Computed values

We ran r2SCAN meta-GGA on Ru (Fm-3m, No. 225) ([210] tensile deformation with full transverse and shear relaxation) (remark: past the first instability in r2SCAN) and found that its minimum phonon frequency over q-points commensurate with a small supercell at a tensile strain of 7.5% (excluding acoustic modes at Γ, imaginary given as negative) is -2.56 THz, its minimum phonon frequency over q-points commensurate with a small supercell at a tensile strain of 10% (excluding acoustic modes at Γ, imaginary given as negative) is -3.62 THz and its minimum phonon frequency over q-points commensurate with a small supercell at a tensile strain of 15% (excluding acoustic modes at Γ, imaginary given as negative) is -4.44 THz.

When a defect pair of a Be-on-B substitution and a Si-on-B substitution in BN (F-43m, No. 216) (ground-state structure at each charge state q) is calculated with r2SCAN meta-GGA (remark: not checked against measurements), the minimum principal component of the elastic dipole tensor for q = 0 (positive = expansive) is 20.6 eV, the P2 (q = 0), elastic dipole tensor eigenvalue with P1 ≤ P2 ≤ P3 (positive for expansion) is 22.5 eV and the highest principal component of the elastic dipole tensor, P_max (charge state 0, positive for expansion of the host) is 23.7 eV.

When NbN (Fm-3m) (under a constant hydrostatic pressure of 4 GPa, in tension along [100], other stresses relaxed, stress and strain counted from the hydrostatic state) is calculated with RPBE (remark: in r2SCAN the structure is unstable, or nearly so, even before it's strained), the σ_true (tension, ε = 15%) is 27.7 GPa and the σ_true (tension, ε = 17.5%) is 27.0 GPa.

When the gas-phase SiHCl(CH3)2···Al(CH3)3 adduct formed prior to ligand exchange to SiH(CH3)3 and Al(CH3)2Cl (multiplicity = 1) is calculated with PBE0-D3(BJ)//ωB97X-D3(BJ) (remark: not checked against measurements), the H_rel (298 K, separated reactants as zero) is -34.6 kJ/mol.

When a N-on-O substitution in HfZrO4 (Pc, No. 7) (initially on an O site coordinated by 2 Hf + 2 Zr (mean bond 2.19 Å), after trapping an electron on an O site with 2 Hf + 2 Zr (mean bond 2.19 Å), magnetic moment 0 μB for q = +5 and 1 μB for q = +4, q = +4 in its metastable geometry) is calculated with r2SCAN meta-GGA (remark: it has rearranged away from the named sites; one charge is never the lowest (negative U); an unsure charge correction; the carrier changes its orbital on the way; one vibration describes it poorly; a lower structure may be missing; from an extrapolated curve; such barriers missed their lab check, and real ones can be far lower), the classical electron capture barrier at charge +5 from the configuration coordinate diagram is 0.01 eV.

We ran r2SCAN-D4//ωB97X-D3(BJ) on the gas-phase ligand exchange TaH(CH3)2Cl2 + SiH4 → TaH2(CH3)Cl2 + SiH3CH3 (remark: not checked against measurements) and found that its enthalpy of reaction at 298 K is 10.2 kJ/mol.

We ran r2SCAN meta-GGA on an extra Rh atom in methyl-doped organosilicate glass (SiCOH) at one CH3 to three Si (q = 0, mean over supercells) (remark: not checked against measurements; the glass is a bond-switching model) and found that its diffusion barrier for 10 Å of travel starting at the global-minimum site is 1.52 eV.

When gaseous Ta(O)H(OiPr)2 (name: hydridodiisopropoxooxotantalum) is calculated with binary-encounter-Bethe (BEB) theory on G0W0 levels//ωB97X-D3(BJ) (remark: not checked against measurements), the total electron ionization cross section at 12 eV is 0.410 Å², the total electron ionization cross section at 15 eV is 2.88 Å², the total electron ionization cross section at 20 eV is 8.78 Å², the total electron ionization cross section at 30 eV is 17.5 Å², the total electron ionization cross section at 50 eV is 25.0 Å² and the total electron ionization cross section at 70 eV is 26.9 Å².

We ran r2SCAN+rVV10 on the reaction O-H* + O-Al(OiPr)2* → (O)2Al(OiPr)* + iPrOH (later ligand exchange; following O-H* + Al(OiPr)3 → O-Al(OiPr)2* + iPrOH; the grafted Al is bonded to one O and one OH of the surface) on amorphous SiO2 with 4.1 OH per nm² (1.45 nm² cell) (remark: one patch of a glass that a learned potential made) and found that its ZPE correction to the activation barrier is -0.15 eV and its ZPVE correction to the reaction energy to the separated products is -0.05 eV.

When InGaZnO4 (R3m) with P on 11.1% of the Zn sites (1.4×10²¹ cm⁻³) (crystal with Ga and Zn in separate layers, periodic array of neutral dopants, at the undoped r2SCAN lattice, site symmetry m, no spin-orbit coupling) is calculated with LAK on r2SCAN geometries (remark: not checked against measurements; the host is distorted throughout the cell; another form is close in energy, and other methods may prefer it; the valence band edge is ill-defined), the calculated average energy of the lowest dopant band in the gap above the VB edge is 0.16 eV, the calculated onset of the lowest impurity band in the gap relative to E_VBM is 0.11 eV, the calculated E_top − E_VBM of the lowest in-gap impurity band is 0.22 eV, the filling of the lowest impurity band in the gap is 100 %, the P contribution to the lowest impurity band within the band gap is 0.0 % and the P neighbor projection of the lowest in-gap impurity band is 28 %.

We ran PBEsol on r2SCAN geometries on Zr diffusion via vacancies in Ta2AlC (P63/mmc, No. 194) (Zr substituting for Al together with an Al vacancy as the initial state, whose lowest-energy solute-vacancy complex places Zr on an Ta site) (remark: the same calculation in r2SCAN missed its lab check; diffusion in real samples may be far faster) and found that its activation energy of diffusion with equilibrium vacancies, referenced to bulk Al is 4.05 eV.

When a Ti vacancy in anatase (TiO2) (total spin moment of 2 μB in the 0 charge state and 1 μB in the -1 charge state, with a metastable structure in the -1 charge state) is calculated with HSE06 hybrid DFT (remark: one charge is never the lowest (negative U); such energies were too low in their lab check), the vertical optical ionization energy, electron to the conduction band, initial charge state -1 is 3.10 eV.

We ran ωB97X-D3(BJ) on the entrance-channel complex of the gas-phase Ta(CH3)3Cl2 + HBr → Ta(CH3)2BrCl2 + CH4 protolysis (multiplicity = 1) and found that its entropy relative to the separated reactants at 298 K and 1 bar is -111.0 J/(mol K) and its net Hirshfeld charge on the first reactant moiety is -0.02 e.

We ran rev-vdW-DF2//r2SCAN+rVV10 on the reaction La* + 3 Cl* + 3 H2O(g) → La vacancy + La(OH)3(g) + 3 HCl(g) at a top La atom (originally bonded to 8 Cl) on (10-10) LaCl3 (surface area of 1.96 nm² per cell) (remark: r2SCAN+rVV10 missed its lab check on which materials etch) and found that its overall reaction energy, normalized per atom removed is 6.28 eV.

When the reaction Sn-O + NH3 → Sn-NH2 + H-O of one molecule with one Sn-O bond in a-SnO2 (representative Sn–O bond of 2.12 Å, attacked Sn 6-coordinated by O, leaving O bonded to 4 Sn at 95°, 100° and 117° to the bond, product state) is calculated with r2SCAN+rVV10 (remark: a learned potential made the glass; other bonds change too), the attacked-Sn Bader charge is 2.53 e, the Bader effective charge of the departing O atom is -1.31 e, the net Bader charge on the reacting molecule's N is -1.35 e and the net Bader charge on the transferring H is 0.64 e.

We ran HSE06 hybrid DFT on a defect pair of a P-on-Si substitution and a Ti-on-Si substitution in β-Si3N4 (charge 0, spin 1/2, about C1 symmetry, nucleus: P with 4 N at 1.58 to 1.67 Å, part of the defect, 3.01 Å from the atom with the most spin) (remark: the isotropic part lacks core polarization) and found that its eigenvalue of A(³¹P) closest to zero is 104 MHz, its ³¹P A-tensor principal component of second-largest magnitude is 105 MHz and its largest-magnitude principal value of the ³¹P hyperfine tensor is 120 MHz.

When Co interstitial in a-MgAl2O4 (charge +3, Fermi level at the gap centre, ⟨lowest-energy site⟩ averaged over the simulation cells) is calculated with PBEsol on r2SCAN geometries (remark: not checked against measurements; a learned potential made the glass), the E_sol (ref. bulk Co) is 4.31 eV and the E_sol vs. isolated Co atom is -1.51 eV.

When a C atom (in C4H10O2Si; bonded to 2 H, O and C; one of 2 alike) of the adsorbed product of the step O-H* + O-Si(OEt)3* → (O)2Si(OEt)2* + EtOH (earlier: Si(OEt)4 binds at O-H and loses OEt as EtOH) on hydroxyl-covered (0001) face of alpha-Al2O3 bearing 15.3 bridged OH groups per square nanometre (adsorbate coverage of 0.73 per nm²) is calculated with HSE06 ΔSCF on r2SCAN+rVV10 geometries (remark: not checked against measurements; the product may have lower forms), the C 1s binding energy shift relative to gas-phase Si(OC2H5)4 (C bonded to 2 H, O and C) is -0.87 eV.

We ran PBE0-D3(BJ)/SMD//B3LYP-D4 with no outer waters on the aqueous-phase conversion of [Ge(OH)5]⁻ to [Ge(C6H5O)(OH)4]⁻ by C6H6O with release of H2O (ligand, in any protonation state: phenolate) (remark: not checked against measurements, and ωB97M-V/SMD's mean absolute error on binding constants is 9.3 log units) and found that its logarithmic equilibrium constant log K at 25 °C is 0.0.

When the reaction Al(CH3CH(CH2)CH3)2(Me-amd)* → Al(CH3CH(CH2)CH3)(Me-amd)* + CH3CH(CH2)CH3* on Al/Cu-terminated θ-CuAl2(101) (Me-amd: N,N'-dimethylacetamidinate) is calculated with optB88-vdW//rev-vdW-DF2 (remark: the same calculation in rev-vdW-DF2 missed its lab check), the activation energy (Ea) relative to the adsorbed reactant state is 0.39 eV and the ETS relative to the gas-phase reactant is -1.34 eV.

We ran rev-vdW-DF2 on the reaction SiH3CH3* → CH3* + SiH3* on Si-terminated tetragonal MoSi2(112) precovered with 12.1 O per nm² (1.24 nm² cell) (remark: this method missed its lab check on clean surfaces' barriers; the surface itself rearranges; the layer rearranges into a higher form than its reference, and a lower one may exist; the layer has a lower arrangement that the search missed; may include a further rebuilding of the surface; only an estimate, as no saddle converged) and found that its reverse reaction barrier with respect to separately adsorbed products is 1.91 eV.

When an O atom (bonded to 1 H at 0.97 Å, 1 Si at 1.69 Å and 1 In at 2.25 Å; bonded to the added H; 0.8 Å into the amorphous SiO2 from the interface) at N on O's site with added H (charge +5; spin moment 1 μB; 0.9 Å into the amorphous InGaZnO4 from the interface) in a stack of a-SiO2/a-InGaZnO4 stack (model 2) is calculated with r2SCAN ΔSCF on HSE06 geometries (remark: atoms' shifts narrowly missed their lab check; one small model of the interface; the mean of any spin-split line; includes a wider rearrangement of the stack; an unsure alignment; atoms move off their sites; includes this model's interface dipole), the oxygen 1s binding energy minus its average over the interior of the amorphous InGaZnO4 lacking the defect is 4.09 eV.

We ran GGA-PBEsol on the solute element Pt at the (111)-oriented free surface of Cu (Fm-3m, No. 225) (unreconstructed (557) slab with close-packed, square-faceted steps and 12.4 Å terraces, Pt embedded in the outermost layer on central terrace Cu sites at 7.6 Å intervals parallel to the step) and found that its Δz above the unrelaxed top layer of the terrace is 0.01 angstrom and its minimum Pt-Cu distance is 2.54 angstrom.

We ran r2SCAN+rVV10 on the etch step *TaCl2 + *Cl → TaCl3(g) (the Ta is an adatom, and takes Cl from the terrace) on Ta(110) at a terrace loading of 3.3 Cl/nm² (surface area of 1.23 nm² per cell) (remark: not checked against measurements; other bonds change too) and found that its ΔEr for forming the separated products is 5.50 eV, its ΔE to the adsorbed final state, prior to desorption is 0.20 eV, its desorption energy of the gaseous reaction product is 5.30 eV and its product desorption energy, starting from its lowest-energy adsorption mode found is 5.21 eV.

When the aqueous cleavage of the Si-Ge bond of SiH-Ge at a corner of a ten-atom cage cut from silicon and capped with H, as on a (111) face, with Si elsewhere (a cluster model of SiGe) by water (3 further explicit waters, in pure water, an alternative to the lowest path found, direct path with no adduct) is calculated with ωB97M-V/C-PCM//B3LYP-D4 (remark: this method missed its lab check; rough, as a constrained structure stands in for a saddle; ωB97M-V's barriers for Ge and SiGe are far above those from measured etch rates), the Gibbs free energy of activation ΔG‡ at 25 °C for the greatest climb from the reactants or any previously reached minimum is 145.7 kJ/mol.

When an O atom (bonded to 3 In and 1 Zn; 3.23 Å from the defect) at an O vacancy with one H 2.3 Å away (charge -1; as H on metal; the missing O was bonded to 2 In and 2 Zn; the metals nearest to the vacant site are Zn at 1.6 Å, In at 1.8 Å, Zn at 1.9 Å, In at 2.3 Å and Ga at 3.4 Å) in amorphous phase of InGaZnO4 (270 K/ps quench) is calculated with r2SCAN meta-GGA (remark: such values missed their lab check; a learned potential made the glass; it may ionize in a larger cell; metals trap two of the electrons, and in HSE06 such forms are almost never as stable as charge +1), the electric quadrupole coupling constant C_Q of the O-17 nucleus is -2.02 MHz and the electric-field-gradient (EFG) asymmetry η is 0.23.

When H3PO4-assisted hydrolysis of the Si–O bond in the SiO2 cluster model Si(OH)F2-OSi(OH)3 in aqueous solution (1 M etchant, 3 more waters treated explicitly, associative channel) is calculated with PBE0-D3(BJ)/SMD//B3LYP-D4 (remark: this method missed its lab check), the free energy of adduct intermediate IM3 with respect to the isolated reactants at 25 °C is 34.8 kJ/mol.

We ran r2SCAN meta-GGA on a defect pair of a S-on-P substitution and a P vacancy in GaP (in the most stable geometry along its diffusion pathway) (remark: a rival form or path lies close; not checked against measurements) and found that its P_min (q = -2, EF at VBM), lowest principal value of the elastic dipole tensor Pij (P > 0 for expansion) is -13.4 eV, its P2 (principal elastic dipole components ordered P1 ≤ P2 ≤ P3, positive = expansive), q = -2, EF = E_VBM is 1.6 eV and its largest elastic dipole eigenvalue at charge -2, Fermi energy at the valence-band maximum (positive if the lattice expands) is 3.4 eV.

We ran RPBE on rescaled r2SCAN geometries on an unsupported nanowire of diameter 1.54 nm with its axis along [001], made of HfSi2 (Cmcm, No. 63) (longitudinal transport at 300 K, one 42-atom Hf14Si28 unit per period) (remark: not checked against measurements; partly reconstructed from the ideal cut) and found that its ballistic conductance at -0.2 eV relative to the Fermi level is 9.06 G₀, its ballistic conductance at -0.1 eV relative to the Fermi level is 7.47 G₀, its ballistic conductance at +0.1 eV relative to the Fermi level is 5.11 G₀ and its ballistic conductance at +0.2 eV relative to the Fermi level is 6.39 G₀.

When the reaction Si2Cl6* → 2 SiCl3* on Si-terminated PtSi(011) (axes b < a < c) precovered with 17.7 Pt per nm² (in-plane cell area 1.58 nm²) is calculated with optB88-vdW//rev-vdW-DF2 (remark: the same calculation in rev-vdW-DF2 missed its lab check on clean surfaces' barriers; a lower path, on which other bonds change too, may exist; only an estimate, as no saddle converged), the activation energy (Ea) relative to the adsorbed reactant state is 0.56 eV and the ETS relative to the gas-phase reactant is -0.37 eV.

We ran r2SCAN-D4//ωB97X-D3(BJ) on the gas-phase dissociation WCl5(OSiMe3) → WCl5 + OSiMe3 (remark: not checked against measurements) and found that its BDE at 0 K is 3.68 eV.

We ran RPBE on r2SCAN+rVV10 geometries on a shorted capacitor of polar (Pca21) Hf0.5Zr0.5O2 (001) between Ta-ended TaN(111) electrodes (10 cation planes thick, ordered alloy, rock-salt TaN strained to fit the film, abrupt single-domain model, polarization counted from cubic fluorite) (remark: the same calculation in r2SCAN+rVV10 missed its lab check; an electrode reconstructed; includes any change in the interface's bonding) and found that its change in electron barrier height on polarisation reversal (pointing away from the electrode minus towards it) is -0.74 eV.